DFT results

aqueous [ScF5(H2O)]²⁻, octahedral, singlet by B3LYP-D4/C-PCM with no outer waters → minimum scandium-to-fluorine bond distance 1.982 Å, d_max(Sc–F) 2.021 Å, Sc–O_w bond distance 2.354 Å